First-principles data

| Compound | Symmetry | Case | Functional | Remark | Result |
|---|---|---|---|---|---|
| KFeAgF6 | C2 | neutral F monovacancy (site 2 of 3), 27-atom supercell | PBEsol | - | net spin moment of the cell 13 μB; largest spin moment on one atom 3.820 μB |
| TaPd2Cu | P4/mmm | (110) slab, 8.0-Å-thick slab | rev-vdW-DF2 | doubtful | density of states within about 0.2 eV of the Fermi level 0.765 states/eV per atom |
| Tl4SSe | P-1 | - | r2SCAN | - | computed band gap 0.00 eV |
| Y2ScNiCu2Al3 | Amm2 | Cu-site Au, 1 in every 8 substituted | HSE06 | - | substitution energy -1.29 eV |
| LaCu2F8 | I422 | neutral Cu monovacancy, 33-atom supercell | HISS | - | net spin moment of the cell 0.000 μB; largest spin moment on one atom 0.051 μB |
| Fe5Sb4 | I4/m | (110) slab, 13.1-Å-thick slab | PBEsol+DMFT | - | largest lasting moment of a d shell in the paramagnet 1.658 μB; largest instantaneous moment of a d shell 2.222 μB |
| ZnPbS2 | P4/mmm | - | SCAN | doubtful: it includes the strain energy of another functional's geometry | energy of mixing from PbS and ZnS in the Fm-3m structure 232.2 meV/atom |
| SrPdAu4 | P-6m2 | Sr-site Hf, 1 in every 6 substituted | r2SCAN | - | density of states within about 0.4 eV of the Fermi level 0.363 states/eV per atom |
| Nb2As3 | C2/m | - | PET-OMAD-S (machine-learned potential) | - | shear modulus (Hill average) 55.52 GPa; Young's modulus (Hill average) 137.0 GPa; highest zone-centre vibration of the computed cell 294.6 cm⁻¹; Poisson's ratio (Hill average) 0.234; longitudinal speed of sound in a polycrystal 4.670 km/s; transverse speed of sound in a polycrystal 2.752 km/s |
| In3GaAsSb3 | R3m | (11-20) slab, 11.2-Å-thick slab | HSE06 | - | ionization potential 4.94 eV |
| TaRhCoZn | I-4m2 | neutral Zn-on-Rh antisite defect, 32-atom supercell | r2SCAN | - | mean outward shift of the defect site's first shell of neighbours -0.003 Å; largest shift of a host atom 0.047 Å |
| LaHBr2 | P63/mmc | sheet, 1 layer | r2SCAN+rVV10 | doubtful: it includes the strain energy of another functional's geometry | formation energy -1.95 eV per atom |
| Fe2Al3 | I4/mmm | neutral Fe monovacancy, 25-atom supercell | SCAN+rVV10 | - | density of states within about 0.4 eV of the Fermi level 0.423 states/eV per atom; spin polarisation near the Fermi level -40.15 %; net spin moment of the cell 5.564 μB; largest spin moment on one atom 1.483 μB |
| ScZnGaAl | Pmmm | neutral C in an interstitial position, pure-element reservoirs, 32-atom supercell | r2SCAN | - | formation energy 0.85 eV |
| Sc2Zn | Pnma | - | r2SCAN-L | doubtful: it includes the strain energy of another functional's geometry | formation energy -0.28 eV per atom |
| Cd2OS | Cmc21 | - | DD-RSH-CAM | - | computed widest gap near the Fermi level 1.415 eV; computed gap between filled and empty levels 1.415 eV |
| CuMn4GaSe8 | I-4m2 | Mn-site Ni, 1 in every 8 substituted | PBEsol | doubtful | lattice constant a 7.279 Å; lattice constant c 10.34 Å; mean distance from the doped site to its 6 nearest neighbours 2.444 Å; change in volume per atom -1.652 % |
| Pd2MgAl | P4/mmm | - | AM05 | - | density of states within about 0.4 eV of the Fermi level 0.371 states/eV per atom |
| InAl3AsSb3 | Cm | (010) slab, 10.8-Å-thick slab | PBEsol | - | surface energy 0.55 J/m² |
| Pt5S3Se6Te | P3m1 | - | GFN1-xTB (tight binding) | - | density of states within about 0.4 eV of the Fermi level 0.294 states/eV per atom |
| Cd4ZnS5 | Imm2 | (100) slab, 8.1-Å-thick slab | PBEsol+D3(BJ) | doubtful: it includes the strain energy of another functional's geometry | surface energy 0.72 J/m² |
| Fe4Al3 | - | (001)-cut slab, slab thickness ca. 10 Å, Miller indices {100} in the underlying cubic lattice, Si substitution at the outermost Al positions | HISS | - | computed band gap 0.00 eV |
| barium iridate | C2/c | - | PBEsol | - | formation energy -1.68 eV per atom |
| CsRbIrClBr5 | Imm2 | - | AM05 | doubtful: the smearing may have much effect on the result | spin polarisation near the Fermi level -30.43 %; largest spin moment on one atom 0.623 μB |